## Sr2Ni3CuGe4 (space group P-4m2)
r2SCAN results
Fermi-level DOS projected onto Sr 4d orbitals (per eV per Sr atom): 0.42
Fermi-level DOS projected onto Ni 3d orbitals (per eV per Ni atom): 0.57
Fermi-level DOS projected onto Cu 3d orbitals (per eV per Cu atom): 0.16
Fermi-level DOS projected onto Ge 4s orbitals (per eV per Ge atom): 0.037
Fermi-level DOS projected onto Ge 4p orbitals (per eV per Ge atom): 0.46

## LaGa2Sn (space group P4/mmm)
r2SCAN results
Fermi-level DOS projected onto La 5d orbitals (per eV per La atom): 0.52
Fermi-level DOS projected onto La 4f orbitals (per eV per La atom): 0.15
Fermi-level DOS projected onto Ga 4s orbitals (per eV per Ga atom): 0.13
Fermi-level DOS projected onto Ga 4p orbitals (per eV per Ga atom): 0.37
Fermi-level DOS projected onto Sn 5s orbitals (per eV per Sn atom): 0.052
Fermi-level DOS projected onto Sn 5p orbitals (per eV per Sn atom): 0.43